DFT results

DFT (PBEsol) predicts that HfTiNbN3 (P-3m1) has a formation energy of -1.7 eV per atom.